DFT results

Within DFT-HSE06, a Cd atom occupying a Mn lattice site in Heusler Co₂MnSi (dopant: Cd, 12.5%) is found to have a mean density of states in a window of roughly ±0.4 eV centred on EF of 0.203 states/eV per atom, a spin polarisation in the vicinity of the Fermi level of 49.07 %, a total magnetic moment per cell of 41 Bohr magnetons and a highest spin magnetic moment among all atomic sites of 3.603 Bohr magnetons.
A Hf atom occupying a Sc lattice site in tetragonal Ni₂ScGe₂ (I4/mmm) (substitution level 1/5) was studied in DFT-r2SCAN, where its mean density of states in a window of roughly ±0.4 eV centred on EF equals 0.659 states/eV per atom.
trigonal VNb₄TaC₃ (P3m1) was studied in TM, where its mean density of states in a window of roughly ±0.4 eV centred on EF equals 0.477 states/eV per atom.
Within SG4, orthorhombic ordered Ta₀.₅Nb₀.₅W₇ (Cmmm) is found to have a mean density of states in a window of roughly ±0.4 eV centred on EF of 0.412 states/eV per atom.
Within DFT-PBEsol, MgRh4Zn2Ge (P4/mmm) is found to have a mean density of states in a window of roughly ±0.4 eV centred on EF of 0.341 states/eV per atom.
Within DFT-PBEsol, a N atom occupying a C lattice site (site 2 of 2) in hexagonal Ti₄C₃S (P6₃/mmc) (dopant: N, 16.7%) is found to have a mean density of states in a window of roughly ±0.4 eV centred on EF of 0.349 states/eV per atom.
Within DFT-HSE06, an Ag atom occupying a Cu lattice site (site 2 of 2) in tetragonal ZnCu₃ (I4/mmm) (substitution level 1/24) is found to have a mean density of states in a window of roughly ±0.4 eV centred on EF of 0.217 states/eV per atom.
orthorhombic TlV₅ (Cmmm) was studied in DFT-PBEsol, where its mean density of states in a window of roughly ±0.4 eV centred on EF equals 0.914 states/eV per atom.
A Li atom occupying an Ag lattice site in tetragonal Cu₆Ag (I4/mmm) (substitution level 1/5) was studied in DFT-PBEsol, where its mean density of states in a window of roughly ±0.4 eV centred on EF equals 0.286 states/eV per atom.
A neutral vacant Pt site (next to 1 S, 3 Se and 2 Te) in monoclinic Pt₄SSe₅Te₂ (Pm) (periodic cell with 24 atoms) was studied in r2SCAN+rVV10, where its mean density of states in a window of roughly ±0.4 eV centred on EF equals 0.299 states/eV per atom.
Within DFT (LDA), Se substituting for Te (site 1 of 3) in Sc4SiTe3 (P2/c) (1 in 12) is found to have a mean density of states in a window of roughly ±0.4 eV centred on EF of 0.475 states/eV per atom.
A Co atom occupying a Pt lattice site (next to 6 Zn) in orthorhombic Zn₅Pt₅La₂ (Pmmm) (substitution level 1/10) was studied in HSE12s, where its mean density of states in a window of roughly ±0.4 eV centred on EF equals 0.399 states/eV per atom.